Simulation summary

Compound	Symmetry	Theory	Density of states within about 0.2 eV of the Fermi level [states/eV per atom]	Spin polarisation near the Fermi level [%]	Largest spin moment on one atom [μB]
Fe3Co4Pd	Pm	PBEsol	0.866	-63.30	2.649